When Sn$_2$Al$_3$RhY$_3$ [P-62m, hexagonal] is calculated with r²SCAN, the mean Bader charge (Y) is 1.58 e, the mean Bader charge (Rh) is -3.15 e, the mean Bader charge (Al) is 0.84 e and the mean Bader charge (Sn) is -2.05 e. We ran r²SCAN on LaRuGe2Si [I4mm] and found that its electrons per atom (filled shells, Ge 4s) is 1.4, its band centre from the Fermi level (filled shells, Ge 4s) is -8.55 eV, its electrons per atom (filled shells, Ge 4p) is 2.6, its band centre from the Fermi level (filled shells, Ge 4p) is -3.31 eV, its electrons per atom (filled shells, Si 3p) is 2.6 and its band centre from the Fermi level (filled shells, Si 3p) is -3.19 eV. When Nb6MnRh [I4/mmm] is calculated with r²SCAN, the electrons per atom (filled shells, Nb 4d) is 4.2, the band centre from the Fermi level (filled shells, Nb 4d) is -2.09 eV, the electrons per atom (filled shells, Mn 3d) is 5.7, the band centre from the Fermi level (filled shells, Mn 3d) is -2.34 eV, the electrons per atom (filled shells, Rh 4d) is 8.2 and the band centre from the Fermi level (filled shells, Rh 4d) is -3.40 eV. When AlCdCsSb$_2$ [Cmme, orthorhombic] is calculated with r2SCAN+rVV10, the field gradient Vzz (Cs) is 2.43 ×10²¹ V/m², the field gradient's asymmetry (Cs) is 0.54, the quadrupole coupling size (Cs) is 0.202 MHz, the highest NQR line (Cs) is 0.042 MHz, the field gradient Vzz (Cd) is -30.6 ×10²¹ V/m² and the field gradient's asymmetry (Cd) is 0.10.